Simulation summary

At the PET-OMAD-S (machine-learned potential) level, the As1 Pt1 Sr1(11-20) surface in P63/mmc (film 4.2 angstroms in thickness) shows a specific surface energy of 0.83 J m⁻².
According to PBE, the rutile-type ZrO2(100) surface in P42/mnm (film 9.8 angstroms in thickness) has a specific surface energy of 1.03 J m⁻². As measured, ZrO2 (amorphous) has a mean surface energy of 0.7 J/m² (surface enthalpy, derived from experimental data).
According to PBEsol, Ge1 N4 Si2 in Imma has a mean bond length at the Si site for 4-fold coordination of 1.850 Å.
At the PBEsol level, a (110) film of Al1 As1 (approximately 14 Å thick) shows a unit cell dimension a of 4.020 Å, a unit cell dimension b of 5.685 Å, a mean nearest-neighbour (NN) spacing of 2.443 Å and a height difference Δz between the highest and lowest atoms of 12.47 Å.
At the LDA level, a sheet of Mo1 S1 Se1 in C2/m (layer count 1) shows a calculated lowest direct bandgap of 1.569 eV.
At the MACE-MPA-0 (machine-learned potential) level, the O3 Pb1 S1(010) surface in P21/m (film 5.3 angstroms in thickness) shows a specific surface energy of 0.23 J m⁻².
At the PBEsol level, the (11-20) surface of WMo3N4 in P-6m2 (5.7 Å film) shows a mean nearest-neighbour (NN) spacing of 2.065 Å, a slab thickness between the outermost nuclei of 4.079 Å and a shortest interatomic distance d_min of 2.041 Å.
At the PBE level, the gamma-MoC(11-20) surface in P-6m2 (film 5.8 angstroms in thickness) shows a mean nearest-neighbour (NN) spacing of 2.091 Å, a slab thickness between the outermost nuclei of 4.157 Å and a shortest interatomic distance d_min of 2.029 Å.